4H-SiC (space group P63mc), Re on C's site, on the 2a site with 4 Si neighbours at a mean 1.89 Å | r²SCAN | closest rhenium–silicon distance, charge state 0 2.18 Å | off-center displacement of Re (charge state 0) 0.98 Å | closest rhenium–silicon distance, charge state -1 2.17 Å | off-center displacement of Re (charge state -1) 1.04 Å
Si, rhenium substitutional | DD-RSH-CAM | closest rhenium–silicon distance, charge state 0 2.35 Å | off-center displacement of Re (charge state 0) 0.10 Å